DFT results

In2AlP2As in Cm, at 1.5 GPa
functional: HSE06
longest distance from In to its first shell of neighbours: 2.645 Å
change in volume: -1.999 %

orthorhombic Ge1 Si3 Ta4 Zr4 in Amm2, No. 38
functional: r2SCAN
volume: 18.3 Å³ per atom

orthorhombic Ag2 K2 Se4 Ti1 in C222, No. 21
functional: r2SCAN+rVV10
formation energy: -1.04 eV per atom

tetragonal Fe1 N1 Ni2 Pt1 in P4/mmm, No. 123
functional: HSE06
remark: not the ground state; doubtful
formation energy: -0.25 eV per atom

Al2BN2P in Imm2, on the lattice of Ga2BN2P
functional: r2SCAN
mean distance to the nearest neighbour: 1.806 Å
mean distance from the Al site to its 3 nearest neighbours: 1.954 Å

tetragonal Ba1 F1 Ga1 Si1 in P4/nmm, No. 129
functional: v2-sregTM
remark: doubtful
density of states within about 0.2 eV of the Fermi level: 0.109 states/eV per atom

CsTlHfF6 in P312
functional: SCAN
formation energy: -3.42 eV per atom

tetragonal B2 N1 P1 in P-4m2, No. 115
functional: PBEsol
remark: without LO-TO splitting
highest zone-center phonon: 910 cm⁻¹

tetragonal Pd1 Ta2 in I4/mmm, No. 139
functional: EAM (force field)
remark: doubtful: it relaxed to a cell whose proportions differ from the given one's by over 8%
lowest optical phonon at the zone centre (negative if imaginary): 71.00 cm⁻¹

rhombohedral As1 Ga3 In1 P3 in R3m, No. 160
functional: rVV10
volume: 23.2 Å³ per atom

monoclinic Al2 Ga1 N2 Sb1 in P2_1, No. 4
functional: LDA
computed smallest direct gap: 1.107 eV

orthorhombic Ca1 K2 Te2 in Ibam, No. 72
functional: PET-OMAD-S+D3(BJ) (machine-learned potential)
bulk modulus: 17 GPa

orthorhombic Cu2 Mg1 Se4 Si1 in Pmn2_1, No. 31, [010] axis strained uniaxially by -2.4%
functional: PBEsol
remark: doubtful
mean electronic relative permittivity: 8.402
long-wavelength refractive index (mean over directions): 2.899

rhombohedral Cr1 F6 Pb1 in R-3m, No. 166
functional: LDA
remark: doubtful: it includes the strain energy of another functional's geometry
formation energy: -2.61 eV per atom

rhombohedral As2 Ba1 O11 Sb2 in R-3m, No. 166
functional: PBEsol
formation energy: -1.51 eV per atom

MgHg4Se4Te in I-4m2, +3.6% biaxial strain in the (001) plane
functional: PBEsol
energy relative to the unstrained cell: 8.543 meV/atom
mean in-plane stress, positive in tension: 1.258 GPa

Ca3SnS4 in P4/mmm
functional: PET-OMat-S (machine-learned potential)
formation energy: -1.71 eV per atom

tetragonal F2 Rb1 in I4/mmm, No. 139, [100] axis strained uniaxially by +2%
functional: AM05
density of states within about 0.2 eV of the Fermi level: 1.443 states/eV per atom
mean Fermi velocity: 1.134 10⁵ m/s
energy relative to the unstrained cell: 0.604 meV/atom
uniaxial stress, positive in tension: 0.614 GPa

orthorhombic Cu5 Pd3 in Cmmm, No. 65, [001] axis strained uniaxially by +2.4%
functional: HSEsol
remark: doubtful: it relaxed to a cell whose proportions differ from the given one's by over 8%
density of states within about 0.2 eV of the Fermi level: 0.224 states/eV per atom
energy relative to the unstrained cell: -1.823 meV/atom
uniaxial stress, positive in tension: -1.916 GPa

sinoite (disilicon dinitride oxide)
functional: r2SCAN
static dielectric constant: 5.9
measured: static permittivity 6.1 (ceramic, sintered with lithium oxide additive)

orthorhombic Cu1 In1 Mg2 in Cmmm, No. 65
functional: PBEsol
volume: 18.7 Å³ per atom

tetragonal Ir2 Ru1 W1 in I-4m2, No. 119
functional: TASK
density of states within about 0.2 eV of the Fermi level: 0.655 states/eV per atom
mean Fermi velocity: 5.127 10⁵ m/s

rhombohedral Ga1 Ge1 Sb1 in R-3m, No. 166
functional: LDA
formation energy: -0.01 eV per atom

trigonal C2 Nb2 Ta1 W1 in P3m1, No. 156
functional: mBEEF
density of states within about 0.2 eV of the Fermi level: 0.343 states/eV per atom